The (11-20) surface of ZrTi2 (space group P-6m2) (4.7 Å film) was studied in DFT (PBEsol), where its WF equals 3.71 eV. Within DFT-LDA, the (100) surface of Zr3Ga2 (space group P4/mbm) (11.0 Å film) is found to have a WF of 3.98 eV. The (100) surface plane of D023 zirconium trialuminide (6.0 Å film) was studied in r2SCAN meta-GGA, where its WF equals 4.39 eV. Measurements on ZrAl3 (phase not stated) find a work function of 3.31 eV (1400 K, approximate). The (010) surface plane of HfTa2C3 (space group Immm) (4.5 Å film) was studied in DFT (PBEsol), where its WF equals 3.25 eV.